DFT results

Calculations on Pb on C's site in 3C-SiC (F-43m) (charge +3, 3 unpaired electrons, no free-carrier scattering, 1e20 defects/cm³) with HSE06 (partly with r²SCAN force constants) + T-matrix and Boltzmann transport (remark: the same calculation in r2SCAN missed its lab check on dopants that give free carriers; the defect's scattering is probably a little low; leaves out scattering by the defect's spin or reorientation; from a small supercell, whose images affect the defect strongly) yield a phononic thermal conductivity k_ph at 200 K of 171 W/m-K, a phononic thermal conductivity k_ph at 400 K of 131 W/m-K and a phononic thermal conductivity k_ph at 600 K of 103 W/m-K.